Relaxed structures from a DFT study of Br on C's site in B4C (Cm)

They can include metastable forms and reference structures, such as a clean host or a free molecule. Learned potentials proposed many of the starting structures, and made any amorphous part.

A periodic cell (B96BrC23, charge +2, atomic moments summing to 0.6 μB), relaxed in r2SCAN with forces of up to 0.24 eV/Å left:
120
Lattice="-4.8622 0 8.8409 -8.7521 -5.594 -0.0004 8.7521 -5.594 0.0004" pbc="T T T"
B 4.33 -8.394 0.014
B 8.713 -5.6 0.004
B 4.337 -2.809 0.013
B 0.831 -9.755 0.519
B -3.576 -6.971 0.531
B 0.861 -7.05 0.536
B 5.213 -6.961 0.543
B -3.576 -4.233 0.529
B 5.213 -4.246 0.545
B 0.868 -4.146 0.533
B 0.834 -1.442 0.518
B -2.064 -7.519 1.34
B -6.411 -6.51 1.301
B -6.413 -4.694 1.298
B -2.072 -3.682 1.349
B -0.611 -10.283 1.434
B -2.03 -9.313 1.357
B -0.553 -6.533 1.413
B 2.372 -6.496 1.366
B -0.523 -4.659 1.426
B 2.377 -4.703 1.369
B -2.025 -1.894 1.359
B -0.609 -0.915 1.435
B -4.99 -7.488 1.455
B 3.776 -7.488 1.455
B -4.991 -3.713 1.453
B 3.779 -3.712 1.456
B -1.855 -5.537 1.96
B 0.897 -9.746 2.262
B -3.492 -6.971 2.305
B 0.944 -7.018 2.299
B 5.293 -6.972 2.291
B -3.495 -4.226 2.31
B 0.957 -4.172 2.3
B 5.296 -4.225 2.291
B 0.899 -1.452 2.262
B -7.054 -5.6 2.631
B -2.58 -8.399 2.801
B 1.829 -5.6 2.807
B -2.585 -2.794 2.807
B -4.379 -8.395 2.933
B -8.786 -5.599 2.907
C -3.006 -5.598 2.945
B -4.381 -2.799 2.935
B 0.011 -5.593 2.973
C 1.05 -8.396 3.113
C 5.437 -5.599 3.109
C 1.051 -2.799 3.116
B -0.295 -8.401 3.606
B 4.091 -5.598 3.572
B -0.293 -2.794 3.612
Br -5.617 -5.597 3.934
C -1.634 -8.388 4.093
C 2.757 -5.598 4.102
C -1.634 -2.809 4.094
C -5.078 -8.453 4.435
B 1.899 -8.349 4.442
C -9.475 -5.598 4.403
B -2.457 -5.599 4.415
B 6.3 -5.6 4.428
B 1.902 -2.847 4.442
C -5.079 -2.741 4.436
C -0.697 -5.598 4.457
B -1.581 -9.752 4.955
B -1.573 -7.03 4.963
B 2.796 -6.935 4.974
B 2.799 -4.262 4.973
B -1.575 -4.168 4.967
B -1.579 -1.445 4.955
B -5.917 -7.154 5.058
B -5.916 -4.04 5.058
B -4.441 -9.332 5.804
B -4.411 -7.542 5.821
B -8.822 -6.5 5.775
B -0.072 -6.497 5.807
B -8.821 -4.702 5.772
B -0.071 -4.703 5.803
B -4.41 -3.658 5.823
B -4.441 -1.869 5.801
B -3.017 -10.292 5.864
B -7.409 -7.503 5.882
B 1.347 -7.468 5.884
B -3.028 -6.505 5.854
B -3.028 -4.692 5.852
B -7.41 -3.692 5.883
B 1.347 -3.727 5.885
B -3.017 -0.905 5.867
B -1.507 -9.768 6.702
B -1.513 -7.022 6.707
B 2.86 -6.959 6.722
B -5.883 -4.206 6.75
B -1.513 -4.177 6.71
B 2.861 -4.237 6.721
B -1.506 -1.431 6.701
B -5.883 -6.989 6.752
B -5.008 -8.415 7.247
B -9.39 -5.599 7.218
B -0.644 -5.601 7.24
B -5.008 -2.78 7.246
B -11.182 -5.599 7.32
B -2.431 -5.601 7.329
B -6.812 -8.409 7.352
B -6.811 -2.791 7.352
C -1.384 -8.397 7.527
C -5.769 -5.596 7.545
C 2.967 -5.598 7.548
C -1.38 -2.803 7.527
B -2.724 -8.4 7.999
B 1.625 -5.599 8.029
B -2.719 -2.794 7.998
B -7.116 -5.599 8.059
C -4.061 -8.398 8.523
C -8.471 -5.602 8.519
C 0.289 -5.602 8.534
C -4.057 -2.797 8.52
C -7.541 -8.401 8.825
C -11.923 -5.598 8.795
B -4.826 -5.596 8.805
C -3.152 -5.602 8.811
C -7.544 -2.804 8.824

A periodic cell (B96BrC23, charge +3), relaxed in r2SCAN with forces of up to 0.18 eV/Å left:
120
Lattice="-4.8622 0 8.8409 -8.7521 -5.594 -0.0004 8.7521 -5.594 0.0004" pbc="T T T"
B -4.398 -8.373 0.01
B 4.359 -8.384 0.004
B 0.003 -5.588 0.008
C 1.745 -5.586 0.009
B 0.84 -9.716 0.52
B -3.474 -6.955 0.491
B 0.878 -7.016 0.54
B 5.235 -6.939 0.527
B -3.475 -4.206 0.488
B 0.874 -4.159 0.539
B 5.232 -4.223 0.533
B 0.811 -1.471 0.514
B -2.006 -9.304 1.326
B -1.954 -7.524 1.316
B -6.485 -6.497 1.317
B -1.957 -3.645 1.315
B -2.009 -1.866 1.317
B -0.604 -10.266 1.408
B 3.792 -7.454 1.442
B -0.566 -6.492 1.449
B 2.377 -6.482 1.367
B -6.436 -4.685 1.369
B -0.568 -4.676 1.445
B 2.374 -4.69 1.368
B -0.616 -0.9 1.406
B -4.934 -7.476 1.505
B -4.934 -3.675 1.471
B 3.787 -3.71 1.46
B -3.404 -7.155 2.191
B -3.409 -4.004 2.183
B 0.86 -9.726 2.282
B 0.945 -7.005 2.288
B 5.323 -6.935 2.275
B 0.942 -4.166 2.289
B 5.327 -4.236 2.28
B 0.845 -1.445 2.28
B -5.581 -5.754 2.516
B -2.514 -8.444 2.804
B 1.827 -5.585 2.814
B -2.514 -2.724 2.798
B -4.345 -8.447 2.939
B -8.865 -5.59 2.893
B -7.182 -5.575 2.907
B 0.044 -5.586 2.935
B -4.35 -2.732 2.919
C 1.075 -8.38 3.108
C 5.444 -5.586 3.112
C 1.075 -2.79 3.107
Br -3.307 -5.575 3.219
B -0.252 -8.369 3.62
B 4.104 -5.589 3.606
B -0.253 -2.802 3.619
C -5.992 -5.614 3.976
C -1.601 -8.385 4.107
C 2.768 -5.587 4.102
C -1.601 -2.781 4.105
B -6.784 -8.38 4.42
C -5.049 -8.382 4.404
C -9.495 -5.587 4.403
B 6.299 -5.587 4.445
B -6.779 -2.804 4.413
C -5.05 -2.797 4.388
C -0.593 -5.584 4.471
B -2.195 -5.58 4.705
B 2.832 -6.955 4.948
B -5.899 -6.934 4.894
B -5.884 -4.262 4.87
B -1.563 -9.751 4.965
B -1.494 -7.08 5.03
B 2.833 -4.226 4.954
B -1.498 -4.083 5.032
B -1.56 -1.421 4.965
B -4.411 -9.276 5.778
B -7.356 -7.457 5.837
B -4.402 -7.464 5.762
B -8.792 -6.488 5.766
B 0.012 -6.504 5.814
B -8.792 -4.691 5.759
B 0.012 -4.674 5.812
B -7.351 -3.726 5.828
B -4.401 -3.719 5.755
B -4.409 -1.907 5.766
B -3.002 -10.268 5.874
B 1.41 -7.497 5.859
B -2.959 -6.501 5.945
B -2.959 -4.666 5.944
B 1.408 -3.682 5.866
B -3.003 -0.905 5.875
B -5.842 -9.798 6.694
B -1.474 -9.76 6.705
B -10.227 -7.004 6.706
B -5.847 -6.944 6.676
B -5.845 -4.24 6.663
B -5.841 -1.382 6.688
B -1.442 -7.018 6.755
B -1.442 -4.153 6.759
B -4.978 -8.367 7.212
B -9.349 -5.585 7.215
B -0.567 -5.585 7.25
B -4.981 -2.814 7.199
B -6.769 -8.373 7.314
B -11.146 -5.586 7.33
B -6.767 -2.805 7.305
B -2.365 -5.587 7.394
C -1.352 -8.399 7.539
C -5.709 -5.589 7.518
C 3.03 -5.594 7.504
C -1.354 -2.77 7.547
B -2.704 -8.376 7.983
B -7.056 -5.583 7.97
B 1.689 -5.586 7.99
B -2.712 -2.802 7.977
C -4.035 -8.371 8.514
C -8.394 -5.582 8.514
C 0.36 -5.577 8.535
C -4.045 -2.809 8.503
C -7.507 -8.383 8.805
C -11.894 -5.583 8.817
B 3.889 -5.591 8.816
C -7.504 -2.78 8.796

A periodic cell (B96BrC23, charge +1), relaxed in r2SCAN with forces of up to 0.21 eV/Å left:
120
Lattice="-4.8622 0 8.8409 -8.7521 -5.594 -0.0004 8.7521 -5.594 0.0004" pbc="T T T"
B 0.88 -9.748 0.499
B -3.502 -6.986 0.465
B 0.878 -7.031 0.508
B 5.269 -6.934 0.498
B 5.271 -4.252 0.498
B -3.496 -4.201 0.464
B 0.874 -4.158 0.507
B 0.884 -1.436 0.5
B -1.98 -9.323 1.322
B -1.973 -7.533 1.304
B -6.358 -6.495 1.331
B 2.381 -6.487 1.325
B -6.358 -4.692 1.328
B 2.381 -4.704 1.32
B -1.97 -3.654 1.302
B -1.979 -1.865 1.318
B -0.561 -10.287 1.402
B -4.972 -7.532 1.388
B 3.809 -7.443 1.394
B -0.567 -6.504 1.425
B -0.568 -4.683 1.421
B -4.968 -3.653 1.391
B 3.807 -3.744 1.395
B -0.56 -0.898 1.404
B -3.462 -7.188 2.141
B -3.453 -3.999 2.141
B 0.945 -9.764 2.248
B 0.947 -1.422 2.246
B 0.954 -7.016 2.258
B 5.325 -6.938 2.25
B 0.951 -4.171 2.256
B 5.326 -4.248 2.252
B -2.533 -8.446 2.776
B -6.932 -5.591 2.767
B 1.836 -5.593 2.774
B -2.531 -2.738 2.777
B -4.383 -8.449 2.879
B -8.729 -5.593 2.873
B 0.049 -5.593 2.896
B -4.378 -2.74 2.877
C 1.077 -8.391 3.08
Br -3.399 -5.592 3.13
C 5.458 -5.593 3.09
C 1.076 -2.798 3.076
B -0.261 -8.402 3.559
B 4.119 -5.59 3.578
B -0.26 -2.782 3.556
C -1.6 -8.397 4.075
C -6.193 -5.595 4.113
C 2.778 -5.593 4.067
C -1.599 -2.782 4.075
C -5.074 -8.398 4.378
B 1.931 -8.384 4.408
B -11.175 -5.592 4.406
C -9.441 -5.591 4.38
C -0.602 -5.59 4.419
C -5.068 -2.79 4.376
B 1.926 -2.808 4.407
B -2.199 -5.586 4.61
B -4.924 -5.624 4.794
B -1.551 -9.761 4.936
B 2.843 -6.959 4.928
B 2.845 -4.231 4.932
B -1.55 -1.422 4.935
B -1.507 -7.085 4.987
B -6.069 -6.962 4.952
B -6.036 -4.231 4.953
B -1.506 -4.094 4.99
B -4.419 -9.283 5.745
B -4.437 -7.36 5.684
B -4.432 -3.792 5.703
B -4.415 -1.904 5.741
B -3 -10.272 5.837
B -8.807 -6.499 5.764
B 0.022 -6.486 5.788
B -8.803 -4.69 5.762
B 0.023 -4.703 5.785
B -3 -0.908 5.837
B -7.414 -7.518 5.873
B 1.403 -7.467 5.856
B -2.935 -6.504 5.896
B -2.937 -4.677 5.891
B -7.403 -3.675 5.874
B 1.399 -3.721 5.86
B -1.486 -9.766 6.684
B -5.92 -6.98 6.707
B -1.412 -7.022 6.703
B 2.922 -6.967 6.672
B -5.907 -4.205 6.709
B -1.419 -4.163 6.707
B 2.921 -4.217 6.673
B -1.489 -1.418 6.683
B -4.959 -8.371 7.174
B -9.369 -5.593 7.2
B -0.571 -5.593 7.219
B -4.959 -2.813 7.177
B -6.754 -8.415 7.328
B -11.162 -5.592 7.31
B -2.387 -5.596 7.337
B -6.758 -2.773 7.323
C -1.341 -8.393 7.504
C -5.747 -5.592 7.518
C 3.066 -5.593 7.479
C -1.344 -2.791 7.505
B 1.701 -5.593 7.892
B -2.689 -8.387 7.971
B -7.088 -5.598 7.976
B -2.689 -2.799 7.978
C -4.027 -8.38 8.477
C -8.423 -5.594 8.499
C 0.388 -5.593 8.484
C -4.027 -2.804 8.48
C -7.486 -8.42 8.792
B -0.481 -8.366 8.811
C -11.874 -5.591 8.796
B -4.865 -5.595 8.829
C -3.125 -5.594 8.808
B 3.901 -5.594 8.814
C -7.485 -2.762 8.791
B -0.481 -2.823 8.81

A periodic cell (B96BrC23, charge +2, atomic moments summing to 0.6 μB), relaxed in r2SCAN with forces of up to 0.13 eV/Å left:
120
Lattice="-4.8622 0 8.8409 -8.7521 -5.594 -0.0004 8.7521 -5.594 0.0004" pbc="T T T"
B 0.001 -5.59 0.006
C 1.742 -5.586 0
B 4.355 -2.79 0.012
B 0.833 -9.727 0.534
B -3.487 -6.956 0.499
B 0.878 -7.02 0.536
B 5.25 -6.931 0.521
B -3.488 -4.202 0.49
B 0.873 -4.158 0.535
B 5.241 -4.228 0.53
B 0.82 -1.46 0.527
B -2.005 -9.307 1.325
B -1.962 -7.521 1.326
B -6.466 -6.506 1.335
B -6.401 -4.667 1.348
B -1.964 -3.65 1.324
B -2.005 -1.865 1.315
B -0.611 -10.278 1.403
B 3.803 -7.441 1.425
B -0.566 -6.494 1.448
B 2.38 -6.48 1.357
B -0.568 -4.678 1.444
B 2.377 -4.692 1.36
B -4.955 -3.65 1.442
B 3.795 -3.718 1.447
B -0.62 -0.895 1.407
B -4.952 -7.494 1.488
B -3.413 -7.152 2.196
B -3.421 -4.004 2.18
B 0.872 -9.741 2.272
B 0.95 -7.009 2.284
B 5.324 -6.932 2.27
B 0.945 -4.167 2.285
B 5.325 -4.236 2.278
B 0.843 -1.443 2.274
B -5.559 -5.717 2.545
B -2.515 -8.441 2.799
B 1.83 -5.586 2.806
B -2.518 -2.727 2.791
B -4.352 -8.443 2.929
B -8.859 -5.588 2.89
B -7.183 -5.594 2.947
B 0.049 -5.588 2.929
B -4.357 -2.732 2.905
C 1.078 -8.383 3.102
C 5.448 -5.586 3.111
C 1.074 -2.796 3.107
Br -3.403 -5.573 3.244
B -0.251 -8.383 3.605
B 4.107 -5.59 3.6
B -0.257 -2.793 3.604
C -6.057 -5.62 4.012
C -1.597 -8.389 4.102
C 2.77 -5.589 4.097
C -1.602 -2.78 4.1
B -2.45 -11.181 4.444
B -6.79 -8.385 4.424
C -5.054 -8.382 4.403
C -9.492 -5.586 4.403
B -6.783 -2.806 4.413
C -5.053 -2.798 4.385
C -0.591 -5.585 4.462
B -2.195 -5.58 4.667
B 2.833 -6.958 4.945
B -5.916 -6.936 4.902
B -5.893 -4.268 4.878
B -1.561 -9.752 4.964
B -1.492 -7.077 5.017
B 2.834 -4.227 4.953
B -1.495 -4.088 5.02
B -1.559 -1.421 4.963
B -4.41 -9.277 5.777
B -7.36 -7.47 5.845
B -4.405 -7.465 5.757
B -8.793 -6.492 5.768
B 0.011 -6.503 5.809
B -8.791 -4.693 5.762
B 0.011 -4.677 5.808
B -7.352 -3.72 5.832
B -4.402 -3.718 5.751
B -4.409 -1.907 5.764
B -3.001 -10.269 5.873
B 1.41 -7.494 5.857
B -2.956 -6.499 5.928
B -2.954 -4.669 5.929
B 1.409 -3.69 5.869
B -3.002 -0.904 5.873
B -5.839 -9.802 6.695
B -1.474 -9.76 6.705
B -10.229 -7.005 6.705
B -1.444 -7.017 6.744
B -5.849 -6.95 6.678
B -5.845 -4.236 6.665
B -1.442 -4.154 6.749
B -5.838 -1.381 6.686
B -4.974 -8.37 7.212
B -9.35 -5.587 7.215
B -0.566 -5.585 7.244
B -4.977 -2.812 7.199
B -6.769 -8.378 7.318
B -11.149 -5.586 7.333
B -6.765 -2.802 7.306
B -2.365 -5.587 7.381
C -1.353 -8.392 7.534
C -5.716 -5.589 7.518
C 3.04 -5.596 7.502
C -1.356 -2.775 7.544
B -2.701 -8.386 7.997
B -7.063 -5.584 7.974
B 1.703 -5.584 7.997
B -2.71 -2.794 7.987
C -4.036 -8.377 8.516
C -8.4 -5.582 8.515
C 0.368 -5.575 8.523
C -4.044 -2.804 8.508
C -7.51 -8.382 8.806
B -0.492 -8.365 8.837
C -11.876 -5.583 8.823
B 3.895 -5.589 8.819
C -7.504 -2.779 8.793

A periodic cell (B96BrC23, charge +5), relaxed in r2SCAN with forces of up to 0.17 eV/Å left:
120
Lattice="-4.8622 0 8.8409 -8.7521 -5.594 -0.0004 8.7521 -5.594 0.0004" pbc="T T T"
B 0.034 -5.594 0.046
C 1.749 -5.595 0.016
B -3.467 -6.97 0.42
B -3.465 -4.221 0.421
B 0.872 -9.747 0.498
B 0.878 -7.046 0.527
B 5.253 -6.942 0.498
B 5.257 -4.251 0.495
B 0.875 -4.14 0.529
B 0.871 -1.439 0.499
B -1.984 -9.322 1.322
B -4.965 -7.518 1.349
B -1.976 -7.521 1.303
B -6.362 -6.518 1.316
B 2.377 -6.497 1.348
B -6.364 -4.671 1.316
B 2.378 -4.697 1.343
B -1.976 -3.671 1.306
B -1.985 -1.873 1.318
B -0.557 -10.28 1.406
B 3.799 -7.454 1.39
B -0.583 -6.508 1.423
B -0.583 -4.68 1.419
B -4.963 -3.67 1.355
B 3.799 -3.734 1.389
B -0.557 -0.905 1.408
B -3.467 -7.162 2.122
B -3.464 -4.028 2.125
B 0.95 -9.75 2.238
B 5.318 -6.941 2.242
B 5.318 -4.249 2.24
B 0.951 -1.436 2.237
B 0.936 -7.02 2.267
B 0.937 -4.17 2.268
B -4.38 -8.442 2.846
B -2.553 -8.437 2.763
B -6.909 -5.593 2.752
B 1.813 -5.595 2.79
B -2.55 -2.752 2.766
B -4.377 -2.748 2.849
B -8.732 -5.595 2.887
B 0.013 -5.596 2.887
C 1.058 -8.397 3.08
C 5.445 -5.595 3.078
C 1.06 -2.793 3.076
Br -3.7 -5.597 3.206
B -0.291 -8.409 3.537
B 4.102 -5.596 3.543
B -0.288 -2.775 3.535
C -1.633 -8.39 4.064
C -6.178 -5.597 4.108
C 2.768 -5.593 4.073
C -1.628 -2.793 4.065
C -5.102 -8.372 4.33
C -5.101 -2.81 4.333
B 1.922 -8.366 4.379
C -9.461 -5.593 4.362
C -0.699 -5.591 4.389
B 6.311 -5.594 4.393
B 1.922 -2.825 4.376
B -2.329 -5.59 4.564
B -1.568 -9.758 4.92
B -1.542 -7.083 4.945
B -5.979 -6.958 4.865
B 2.814 -6.95 4.92
B -5.967 -4.231 4.868
B 2.817 -4.237 4.917
B -1.542 -4.101 4.947
B -1.568 -1.428 4.921
B -4.412 -9.289 5.737
B -4.487 -7.477 5.732
B -8.825 -6.491 5.728
B -8.823 -4.699 5.725
B -4.484 -3.708 5.736
B -4.413 -1.899 5.738
B -2.994 -10.276 5.835
B -7.414 -7.463 5.814
B 1.37 -7.486 5.831
B -0.057 -6.509 5.761
B -0.054 -4.684 5.76
B -7.409 -3.724 5.815
B 1.372 -3.702 5.832
B -2.996 -0.905 5.838
B -2.971 -6.499 5.915
B -2.968 -4.68 5.914
B -4.443 -5.582 6.291
B -1.479 -9.766 6.673
B -5.925 -7.03 6.679
B -1.473 -7.035 6.724
B 2.899 -6.959 6.671
B -5.923 -4.152 6.682
B -1.471 -4.152 6.725
B 2.905 -4.225 6.666
B -1.481 -1.418 6.673
B -4.991 -8.398 7.208
B -9.337 -5.592 7.18
B -0.574 -5.594 7.207
B -4.993 -2.782 7.213
B -6.798 -8.433 7.32
B -11.14 -5.593 7.32
B -6.795 -2.753 7.325
C -5.505 -5.588 7.435
B -2.347 -5.594 7.428
C -1.356 -8.398 7.497
C 3.046 -5.585 7.491
C -1.356 -2.789 7.497
B -6.967 -5.603 7.713
B -2.691 -8.427 8.004
B 1.711 -5.593 8
B -2.691 -2.758 8.005
C -8.27 -5.594 8.409
C -4.042 -8.379 8.478
C 0.361 -5.597 8.474
C -4.041 -2.805 8.481
C -7.5 -8.412 8.784
B -0.482 -8.374 8.797
B -13.593 -5.593 8.813
C -11.863 -5.591 8.803
C -7.502 -2.775 8.788
B -0.48 -2.819 8.794

A periodic cell (B96BrC23, charge +4, atomic moments summing to 0.6 μB), relaxed in r2SCAN with forces of up to 0.13 eV/Å left:
120
Lattice="-4.8622 0 8.8409 -8.7521 -5.594 -0.0004 8.7521 -5.594 0.0004" pbc="T T T"
B 0.035 -5.594 0.035
C 1.75 -5.594 0.01
B -3.464 -6.97 0.42
B -3.462 -4.22 0.421
B 0.874 -9.75 0.505
B 0.88 -7.045 0.525
B 5.252 -6.941 0.497
B 5.253 -4.249 0.496
B 0.877 -4.14 0.527
B 0.875 -1.434 0.504
B -1.987 -9.324 1.315
B -1.974 -7.525 1.298
B -6.362 -6.499 1.327
B 2.378 -6.496 1.346
B -6.362 -4.69 1.325
B 2.379 -4.697 1.341
B -1.974 -3.666 1.302
B -1.986 -1.869 1.314
B -0.565 -10.285 1.402
B -4.966 -7.512 1.354
B 3.801 -7.455 1.39
B -0.581 -6.507 1.419
B -0.581 -4.679 1.415
B -4.964 -3.674 1.359
B 3.8 -3.731 1.391
B -0.565 -0.9 1.404
B -3.46 -7.162 2.12
B -3.458 -4.029 2.123
B 0.943 -9.765 2.246
B 5.317 -6.942 2.242
B 5.317 -4.247 2.241
B 0.944 -1.421 2.245
B 0.938 -7.021 2.267
B 0.939 -4.168 2.267
B -4.378 -8.438 2.849
B -2.549 -8.438 2.76
B -6.928 -5.592 2.771
B 1.814 -5.594 2.787
B -2.547 -2.75 2.763
B -8.732 -5.593 2.872
B 0.016 -5.595 2.886
B -4.376 -2.751 2.851
C 1.063 -8.394 3.081
C 5.444 -5.594 3.079
C 1.066 -2.794 3.078
Br -3.67 -5.598 3.2
B -0.284 -8.418 3.535
B 4.102 -5.596 3.547
B -0.281 -2.767 3.534
C -1.627 -8.392 4.062
C -6.182 -5.596 4.13
C 2.767 -5.594 4.073
C -1.623 -2.792 4.063
C -5.092 -8.369 4.342
C -5.092 -2.815 4.344
B 1.925 -8.376 4.388
C -9.458 -5.593 4.359
C -0.688 -5.592 4.394
B 6.314 -5.594 4.394
B 1.926 -2.817 4.386
B -2.315 -5.591 4.558
B -1.566 -9.76 4.921
B -1.54 -7.084 4.947
B 2.816 -6.957 4.919
B -5.991 -6.939 4.87
B -5.985 -4.252 4.872
B 2.82 -4.233 4.918
B -1.541 -4.101 4.947
B -1.565 -1.426 4.921
B -4.413 -9.295 5.742
B -4.487 -7.487 5.723
B -8.819 -6.492 5.728
B -8.818 -4.697 5.726
B -4.487 -3.701 5.726
B -4.415 -1.891 5.743
B -2.994 -10.279 5.837
B -7.411 -7.478 5.828
B 1.371 -7.483 5.839
B -0.054 -6.508 5.764
B -0.052 -4.684 5.763
B -7.41 -3.708 5.829
B 1.373 -3.705 5.84
B -2.995 -0.905 5.839
B -2.977 -6.491 5.914
B -2.975 -4.689 5.913
B -4.499 -5.583 6.223
B -1.479 -9.768 6.673
B -5.93 -7.035 6.678
B -1.476 -7.033 6.724
B 2.903 -6.957 6.671
B -1.475 -4.154 6.726
B 2.908 -4.229 6.669
B -5.929 -4.149 6.682
B -1.48 -1.417 6.673
B -4.991 -8.399 7.209
B -9.338 -5.593 7.18
B -0.574 -5.593 7.209
B -4.993 -2.783 7.213
B -6.8 -8.443 7.32
B -11.144 -5.593 7.319
B -6.8 -2.744 7.322
C -5.507 -5.59 7.428
B -2.343 -5.594 7.423
C -1.359 -8.398 7.498
C 3.048 -5.591 7.488
C -1.36 -2.788 7.499
B -6.977 -5.601 7.681
B -2.693 -8.433 8.009
B 1.715 -5.592 8
B -2.694 -2.752 8.01
C -8.268 -5.594 8.406
C -4.043 -8.381 8.482
C 0.365 -5.594 8.475
C -4.043 -2.803 8.483
C -7.501 -8.418 8.784
B -0.483 -8.374 8.8
B -13.595 -5.593 8.812
C -11.87 -5.591 8.799
C -7.501 -2.769 8.786
B -0.483 -2.817 8.798

A periodic cell (B96BrC23, charge -1), relaxed in r2SCAN with forces of up to 0.88 eV/Å left:
120
Lattice="-4.8622 0 8.8409 -8.7521 -5.594 -0.0004 8.7521 -5.594 0.0004" pbc="T T T"
B 8.713 -5.594 0.005
B 0.82 -9.755 0.525
B -3.583 -6.973 0.546
B 0.871 -7.035 0.507
B 5.233 -6.933 0.525
B -3.581 -4.208 0.542
B 0.874 -4.153 0.503
B 5.235 -4.249 0.534
B 0.827 -1.43 0.522
B -2.051 -7.528 1.303
B -6.416 -6.515 1.303
B 2.371 -6.474 1.313
B -6.418 -4.675 1.296
B 2.373 -4.713 1.313
B -5.085 -3.58 1.344
B -2.041 -3.638 1.28
B -2.033 -9.298 1.362
B -5.077 -7.603 1.366
B 3.777 -7.408 1.372
B -0.549 -6.532 1.372
B -0.546 -4.651 1.363
B 3.777 -3.776 1.379
B -2.031 -1.883 1.354
B -0.596 -0.902 1.45
B -0.599 -10.281 1.45
B 0.941 -9.772 2.276
B -3.802 -7.013 2.297
B 0.947 -7.014 2.27
B 5.292 -6.96 2.279
B -3.827 -4.194 2.28
B 0.946 -4.17 2.27
B 5.293 -4.226 2.283
B 0.942 -1.414 2.276
B -2.635 -8.369 2.789
B -6.859 -5.592 2.783
B 1.855 -5.592 2.777
B -2.631 -2.808 2.777
B -4.44 -8.46 2.883
B -8.704 -5.594 2.918
Br -2.231 -5.556 2.909
B -4.434 -2.736 2.878
B -4.487 -5.604 2.996
B 0.108 -5.592 2.957
C 1.069 -8.39 3.099
C 5.455 -5.594 3.103
C 1.067 -2.796 3.101
B -0.286 -8.382 3.552
B 4.117 -5.594 3.583
B -0.288 -2.808 3.551
C -5.76 -5.598 3.988
C -1.624 -8.369 4.078
C 2.779 -5.593 4.089
C -1.627 -2.817 4.075
B -6.805 -8.381 4.425
C -5.096 -8.416 4.389
B -11.171 -5.595 4.411
C -9.439 -5.592 4.396
B -6.803 -2.809 4.422
C -5.092 -2.773 4.386
C -0.491 -5.597 4.58
B -2.244 -5.596 4.692
B -1.553 -9.746 4.938
B -5.87 -6.924 4.888
B -5.864 -4.267 4.883
B -1.548 -1.441 4.935
B -1.465 -7.068 5.039
B 2.815 -6.958 4.95
B 2.815 -4.23 4.954
B -1.472 -4.116 5.046
B -2.998 -10.281 5.839
B -4.421 -9.293 5.763
B -7.349 -7.456 5.831
B -4.405 -7.498 5.756
B -8.793 -6.495 5.764
B -8.794 -4.695 5.763
B -7.346 -3.733 5.83
B -4.403 -3.694 5.759
B -4.42 -1.898 5.758
B -2.995 -0.908 5.841
B 1.406 -7.508 5.879
B -2.971 -6.523 5.901
B 0.024 -6.511 5.87
B -2.972 -4.668 5.904
B 0.021 -4.677 5.866
B 1.404 -3.68 5.884
B -1.486 -9.766 6.687
B -5.846 -6.957 6.67
B -1.45 -7.023 6.745
B 2.903 -6.976 6.696
B -5.844 -4.231 6.667
B -1.449 -4.165 6.749
B 2.904 -4.211 6.7
B -1.482 -1.422 6.686
B -4.976 -8.384 7.202
B -9.366 -5.593 7.211
B -4.977 -2.803 7.199
B -6.775 -8.373 7.322
B -11.171 -5.595 7.311
B -0.587 -5.591 7.274
B -6.773 -2.814 7.316
B -2.376 -5.596 7.361
C -1.367 -8.396 7.512
C -5.755 -5.593 7.516
C 3.008 -5.594 7.511
C -1.363 -2.788 7.52
B -2.692 -8.417 8.035
B -7.094 -5.591 8.039
B 1.678 -5.593 8.01
B -2.699 -2.771 8.017
C -4.043 -8.401 8.5
C -8.45 -5.591 8.527
C 0.354 -5.588 8.533
C -4.044 -2.785 8.497
C -7.528 -8.392 8.812
B -0.512 -8.355 8.819
C -11.919 -5.593 8.799
B -4.846 -5.594 8.81
C -3.117 -5.592 8.809
C -7.521 -2.781 8.805
B -0.509 -2.824 8.829
